PBEsol predicts that the hcp Ru(0001) / 7 atomic planes of N-terminated rock-salt TiN(111) / CsCl-type RuAl(110) junction (listed from the bottom up, matched at 12:10:6 surface cells, strained by up to 3.8%, each crystal's close-packed rows turned from the last one's by 27° then 21°) (remark: the same calculation in r2SCAN missed its lab check; an idealized interface) has a work of adhesion of the interface between the lower Ru and the TiN layer of 3.37 J m-2 and a work of adhesion at the upper TiN/RuAl interface of 3.33 J m-2.
r2SCAN predicts that the bcc Mo(110) / D019 Al3Y(0001) junction (listed bottom to top, common cell with 20:4 surface unit cells, peak strain 2.4%, successive crystals' close-packed directions rotated 24°) (remark: this method missed its lab check; an idealized interface) has a work of adhesion between lower molybdenum and upper Al₃Y of 3.27 J m-2.
r2SCAN gives the fcc Ir(111) / 4 atomic planes of Mo2N (fcc metal with ordered N in half of its octahedral holes)(001) / fcc Ir(111) junction (bottom-up layer order, 17:6:17 surface meshes in the common cell, largest strain 2.1%, in-plane misorientation of close-packed rows 4° between layers 1 and 2 and 4° between layers 2 and 3, crystal axes of the two leads aligned) (remark: this method missed its lab check; an idealized interface; a layer is distorted or partly rebuilt; a lower structure may exist) a work of adhesion between the Mo₂N and the upper Ir of 4.13 J m-2.
PBEsol gives the coincidence interface of Mo(110) with N-terminated wurtzite AlN(000-1) (surface cell ratio 6:5, misorientation 19.5°, ε1 = 1.4% and ε2 = -0.6% in AlN) (remark: the same calculation in r2SCAN missed its lab check; an idealized interface) a Wad of 4.54 J m-2.
r2SCAN predicts that the bcc W(110) / 6 atomic planes of Ta-terminated anti-CdI2-type Ta2N(0001) / bcc W(110) junction (lowest layer listed first, matched at 9:8:9 surface cells, strain within 2.1%, close-packed rows parallel) (remark: this method missed its lab check; an idealized interface) has a work of adhesion between the Ta₂N and the upper W of 6.18 J m-2.
r2SCAN gives the C40 TaSi2(0001) / 4 atomic planes of hcp Ru(0001) / C40 TaSi2(0001) junction (lowest layer listed first, matched at 1:3:1 surface cells, strain within 1.3%, close-packed rows parallel) (remark: this method missed its lab check; an idealized interface; a lower structure may exist) a work of adhesion per unit area between ruthenium and the upper TaSi₂ crystal of 5.19 J m-2.
r2SCAN+rVV10 gives the coincidence interface of RuAl(110) with Al-terminated α-Al2O3(0001) (surface cell ratio 8:5, misorientation 0°, ε1 = 2.3% and ε2 = 0.3% in Al₂O₃) (remark: the same calculation in r2SCAN missed its lab check; an idealized interface; a lower structure may exist; the conductor's atoms have changed the termination; the interface was relaxed in a higher electronic state) a Wad of 2.38 J m-2.
r2SCAN predicts that the fcc Cu(111) / 4 atomic planes of CsCl-type RuAl(110) / fcc Cu(111) junction (bottom to top, 18:8:18 surface-cell matching, strain up to 1.6%, close-packed rows parallel, leads aligned) (remark: this method missed its lab check; an idealized interface; it has moments that may be an artifact) has a work of adhesion between the RuAl and the upper Cu of 3.15 J m-2.
PBEsol predicts that the coherent interface of Rh(111) with Ru(0001) (matched at 1:1 surface cells, rotated by 0°, Ru strained by -0.6% and -0.6%) (remark: the same calculation in r2SCAN missed its lab check; an idealized interface) has a Wad of 5.48 J m-2.
r2SCAN predicts that the Ru/TaN/Ru junction in which hcp Ru(0001) electrodes sandwich 15 atomic planes of rock-salt TaN(111) with Ta termination (bottom-up layer order, 4:3:4 surface meshes in the common cell, largest strain 0.3%, in-plane misorientation of close-packed rows 30° between layers 1 and 2 and 30° between layers 2 and 3) (remark: this method missed its lab check; an idealized interface; a lower structure may exist) has a work of adhesion between the TaN and the upper Ru of 5.84 J m-2.
RPBE predicts that the hcp–bcc heterophase boundary joining Re(0001) to Mo(110) (listed bottom to top, common cell with 15:14 surface unit cells, peak strain 0.7%, successive crystals' close-packed directions rotated 11°) (remark: the same calculation in r2SCAN missed its lab check; an idealized interface) has a Wad (Mo on Re) of 4.19 J m-2.
RPBE predicts that the Rh(111)/Ta(110)/Rh(111) heterostructure (fcc/bcc/fcc, 7 atomic planes of Ta) (bottom-up layer order, 11:9:11 surface meshes in the common cell, largest strain 0.4%, in-plane misorientation of close-packed rows 5° between layers 1 and 2 and 5° between layers 2 and 3, crystal axes of the two leads aligned) (remark: the same calculation in r2SCAN missed its lab check; an idealized interface) has a work of adhesion Wad at the Ta/upper Rh interface of 4.78 J m-2.